DFT results

- HfVCo2Si2 (Pmn21): TASK density of states N(E) averaged over approximately EF ± 0.4 eV 0.689 states/eV per atom
- TaNb6 (I4/mmm), neutral Ta vacancy, 35-atom cell, Ta-rich: GGA-PBEsol formation energy E_f 2.97 eV
- vanadium mercury nitride (V6Hg2N) (P4/mmm): SG4 density of states N(E) averaged over approximately EF ± 0.4 eV 0.998 states/eV per atom
- Cd2Zn4S2TeSe3 (C2): HSE mixing energy relative to CdZn2STe2 and CdZn2SSe2 in the C222 structure 8.890 meV/atom
- Sr3CaAl8 intermetallic (P3m1): r²SCAN a 5.821 Å, cell length c 9.425 Å
- CoPdNi intermetallic (C2/m), (100) surface, 21.3 Å film: HSE (remark: doubtful: it includes the strain energy of another functional's geometry) E_surf 1.34 J m-2
- rubidium nickel chloride (Rb2NiCl5) (I4mm), (100) surface, 14.1 Å film: PET-OMat-S (machine-learned potential) E_surf 0.11 J m-2
- magnesium silver gallium selenide (Mg2AgGaSe4) (I-42m), (100) surface, 14.9 Å film: mBEEF IP 6.34 eV
- Ca3Pt4Zn7 intermetallic (P-1), aluminum at the zinc position (Al_Zn) (next to 3 Pt and 5 Zn), 1 in 14: HSE substitution energy E_sub -0.55 eV
- MgSc4Ir2Cu (R-3m), neutral Sc vacancy (next to 1 Cu, 4 Ir, 3 Mg and 6 Sc), 32-atom cell: r²SCAN average outward displacement of the defect's nearest neighbors -0.247 Å, displacement d_max of the most displaced host atom 1.279 Å
- Ba10Sr5O13Br2 (P1), far pair: HSE (remark: doubtful: it includes the strain energy of another functional's geometry) binding energy Eb of the defect pair (negative for attraction) 0.097 eV
- yttrium copper silicide (YCu2Si2) (I4/mmm), (100) surface, 5.9 Å film: DFT-LDA density of states N(E) averaged over approximately EF ± 0.2 eV 0.548 states/eV per atom
- 4Ha-tantalum(IV) selenide: BEEF-vdW density of states N(E) averaged over approximately EF ± 0.4 eV 0.663 states/eV per atom
- Ag9Cu (P4/m), (101) surface, 10.1 Å film: GGA-PBEsol E_surf 1.26 J m-2
- YScSb2 (R-3m): HSE12 density of states N(E) averaged over approximately EF ± 0.4 eV 0.097 states/eV per atom
- 4H-Ge (P63/mmc), Ru substituting for Ge (site 2 of 2), 1 in 32: HSE computed occupied-unoccupied gap 0.198 eV
- Fe4CoSi, (101) film, about 11 Å thick (on the ordered crystal's own axes): r²SCAN magnetization M 2.00 μB/atom
- BiSbSSe2 (Pm): PET-OMat-S+D3(BJ) (machine-learned potential) formation enthalpy -0.35 eV/atom
- Co2Al5 intermetallic (P63/mmc), vanadium at the aluminum position (next to 6 Al and 6 Co), 1 in 20: WC density of states N(E) averaged over approximately EF ± 0.4 eV 0.354 states/eV per atom
- tantalum molybdenum arsenide (TaMoAs2) (P-3m1): GGA-PBEsol density of states N(E) averaged over approximately EF ± 0.4 eV 0.431 states/eV per atom
- calcium rhodium tin antimonide (Ca2Rh4Sn3Sb) (P-4m2), neutral tin vacancy (V_Sn) (4-fold site), 30-atom cell: HSE density of states N(E) averaged over approximately EF ± 0.4 eV 0.398 states/eV per atom
- indium(II) sulfide (R-3m), ultrathin sheet, 2 layers: HSE06+D3 computed band gap Eg 2.23 eV [experiment: bulk InS (orthorhombic, Pnnm): band gap = 1.9 eV]
- Li3PdGa2Al3 intermetallic (P-62m): PET-MAD-S 1.6 (machine-learned potential) V/N 15.5 Å^3/atom
- Au2SnBi intermetallic (Pmmn), (100) surface, 4.4 Å film: r2SCAN+SOC (remark: doubtful: it includes the strain energy of another functional's geometry) E_surf 0.54 J m-2